Computed values

At the DFT (r2SCAN) level, Gd$_{3}$Ga [Pm$\bar{3}$m, No. 221] shows a modulus of elasticity in shear of 33 GPa and an E-modulus of 81 GPa.

According to DFT (r2SCAN), Ba3Ti2O7 [Fmm2] has a net spin moment of 0.00 μB per atom.

At the HSE06+D3 level, Mo7TeF48 [Immm] shows a cell volume per atom of 17.9 Å^3/atom.

According to DFT (r2SCAN), La12Ni6Ga [Im-3] has a bulk modulus K of 40 GPa.

According to DFT (r2SCAN), a neutral O vacancy in Sm2BeGa2O7 [P-421m] (O-rich) has a formation energy E$_{f}$ of 4.24 eV.

At the DFT (r2SCAN) level, MgRu$_{2}$O$_{6}$ [P$\bar{3}$1m, No. 162] shows a ρ$_{calc}$ of 5.44 g cm⁻³, a decomposition energy ΔE$_{d}$ (compound minus competing phases) of 50 meV/atom and a crystal binding energy relative to isolated atoms of 4.96 eV atom⁻¹.

At the HSE06 (on a learned potential's structures, which DFT didn't relax again where its forces were small, with any size correction from that potential's own relaxations, and in HSE06's lattice) level, Sc3Ga5O12 [Ia-3d] shows a lowest barrier to long-range interstitial Cu migration with the HSE06 hybrid functional of 0.734 eV.

At the r²SCAN+rVV10 level, Hf$_{2}$ON$_{2}$ [P1, No. 1] shows a net spin moment of 0.00 μB per atom.

According to DFT (r2SCAN), LaMgPdSi$_{2}$ [I$\bar{4}$m2, No. 119] has a γ (most stable face and termination) of 1.14 J/m^2.

At the DFT (r2SCAN) level, Tm2Sn2O7 [Fd-3m] shows a ρ$_{calc}$ of 8.36 g cm⁻³ and a decomposition energy ΔE$_{d}$ (compound minus competing phases) of -32 meV/atom.

According to DFT (r2SCAN), MnFe$_{14}$Co [R3m, No. 160] (elements: metals) has a lowest energy change on exchanging the positions of two dissimilar atoms of -0.25 eV.

According to DFT (r2SCAN), an iron interstitial defect in Pt$_{13}$B$_{2}$ [P$\bar{1}$, No. 2] (remark: with the framework broken) has a binding energy for single-Fe insertion of -1.28 eV.

According to DFT (r2SCAN), Cr23C6-type Ni$_{23}$B$_{6}$ has a bulk modulus K of 239 GPa.

According to r²SCAN+U+rVV10, AgVI3 [C2/m] has an enthalpy of formation of -0.54 eV atom⁻¹.

According to r²SCANh, Mg4HfTi5O16 [Cm] has a cell volume per atom of 11.1 Å^3/atom.

According to the RPA on parting layers (on PBEsol's orbitals, with r²SCAN+rVV10's spacing and relaxation), LiI·H$_{2}$O [Pmma, No. 51] has a RPA interlayer binding energy of 25.5 meV/Å².